First-principles data

formula  system  functional  remark  result
wurtzite AlN with Sc on 45.8% of the cation sites  stress-free, one quasi-random Al26Sc22N48 cell, single domain  HSE06  uncertain, as one strain is very soft  piezoelectric strain coefficient d31 -23.5 pm/V; piezoelectric strain coefficient d15 -1.5 pm/V
polar orthorhombic (Pca21) Hf0.5Zr0.5O2 with Cd on 9.38% of the cation sites and compensating vacancies on 4.69% of the O sites  stress-free, one Zr15Hf14Cd3O61 SQS, monodomain, 1 = long axis, 3 = polarization direction with fluorite as the nonpolar reference  r2SCAN  not checked against measurements; the polar phase is strongly distorted; a more distorted form of the stress-free polar phase is lower  piezoelectric strain coefficient d31 3.0 pm/V; piezoelectric strain coefficient d32 -4.2 pm/V; piezoelectric strain coefficient d15 23.3 pm/V; piezoelectric strain coefficient d24 28.1 pm/V
ZrO2 (polar orthorhombic, No. 29) doped with Ga and Ta on 12.5% and 12.5% of the cation sites respectively  stress-free, one Zr24Ga4Ta4O64 SQS, monodomain, 1 = long axis, 3 = polarization direction with fluorite as the nonpolar reference  LDA  not checked against measurements; linear only in small strains  piezoelectric strain coefficient d31 -5.6 pm/V; piezoelectric strain coefficient d32 -3.9 pm/V; piezoelectric strain coefficient d15 -5.0 pm/V; piezoelectric strain coefficient d24 15.0 pm/V
polar orthorhombic (Pca2_1) Hf0.5Zr0.5O2, Gd on 12.5% of cation sites, Ce on 6.25% of cation sites, compensating O vacancies on 3.12% of O sites  stress-free, one Hf13Zr13Gd4Ce2O62 SQS, monodomain, 1 = long axis, 3 = polarization direction with fluorite as the nonpolar reference  r2SCAN+rVV10  not checked against measurements; the polar phase is strongly distorted; a more distorted form of the stress-free polar phase is lower  piezoelectric strain coefficient d31 10.2 pm/V; piezoelectric strain coefficient d32 -0.6 pm/V; piezoelectric strain coefficient d15 1.7 pm/V; piezoelectric strain coefficient d24 17.9 pm/V
polar orthorhombic (Pca21) ZrO2 with Lu on 12.5% of the cation sites and compensating vacancies on 3.12% of the O sites  stress-free, one Zr28Lu4O62 SQS, monodomain, 1 = long axis, 3 = polarization direction with fluorite as the nonpolar reference  r2SCAN  not checked against measurements; uncertain, as one strain is very soft  piezoelectric strain coefficient d31 1.0 pm/V; piezoelectric strain coefficient d32 -3.9 pm/V; piezoelectric strain coefficient d15 -0.9 pm/V; piezoelectric strain coefficient d24 18.1 pm/V
polar orthorhombic (Pca21) ZrO2 with Yb on 18.8% of the cation sites and compensating vacancies on 4.69% of the O sites  stress-free, one Zr26Yb6O61 SQS, monodomain, 1 = long axis, 3 = polarization direction with fluorite as the nonpolar reference  PBEsol  not checked against measurements; the polar phase is strongly distorted  piezoelectric strain coefficient d31 4.1 pm/V; piezoelectric strain coefficient d32 -3.6 pm/V; piezoelectric strain coefficient d15 3.8 pm/V; piezoelectric strain coefficient d24 9.9 pm/V
wz-AlN:Be,Zr with 12.5% Be and 12.5% Zr as percentages of all cation sites  0 GPa, Al36Be6Zr6N48 quasirandom supercell, single configuration, one polar domain  HSE06  the same calculation in r2SCAN+rVV10 missed its lab check; linear only in small strains  piezoelectric strain coefficient d31 -3.8 pm/V; piezoelectric strain coefficient d15 -1.9 pm/V
wurtzite GaN with B on 16.7% of the cation sites  stress-free, one quasi-random Ga40B8N48 cell, single domain  r2SCAN+rVV10  this method missed its lab check  piezoelectric strain coefficient d31 -0.8 pm/V; piezoelectric strain coefficient d15 -2.0 pm/V
polar orthorhombic (Pca21) Hf0.5Zr0.5O2 with Sc on 12.5% of the cation sites and compensating vacancies on 3.12% of the O sites  stress-free, one quasi-random Hf14Zr14Sc4O62 cell, single domain, axis 1 the long one and 3 along the polarization as counted from fluorite  PBEsol  not checked against measurements  piezoelectric strain coefficient d31 5.9 pm/V; piezoelectric strain coefficient d32 -5.4 pm/V; piezoelectric strain coefficient d15 1.7 pm/V; piezoelectric strain coefficient d24 14.6 pm/V
polar orthorhombic (Pca21) ZrO2 with Sb on 12.5% of the cation sites and compensating vacancies on 3.12% of the O sites  stress-free, one Zr28Sb4O62 SQS, monodomain, 1 = long axis, 3 = polarization direction with fluorite as the nonpolar reference  LDA  not checked against measurements; uncertain, as one strain is very soft  piezoelectric strain coefficient d31 -1.4 pm/V; piezoelectric strain coefficient d32 -3.1 pm/V; piezoelectric strain coefficient d15 -5.4 pm/V; piezoelectric strain coefficient d24 10.8 pm/V
wz-AlN:Li,Ta with 16.7% Li and 16.7% Ta as percentages of all cation sites  0 GPa, Al32Li8Ta8N48 quasirandom supercell, single configuration, one polar domain  HSE06  the same calculation in r2SCAN+rVV10 missed its lab check; uncertain, as one strain is very soft  piezoelectric strain coefficient d31 -10.9 pm/V; piezoelectric strain coefficient d15 -0.9 pm/V
w-AlN:Sc with Sc at 41.7% of cation sites  0 GPa, Al28Sc20N48 quasirandom supercell, single configuration, one polar domain  LDA  uncertain, as one strain is very soft  piezoelectric strain coefficient d31 -32.5 pm/V; piezoelectric strain coefficient d15 -1.9 pm/V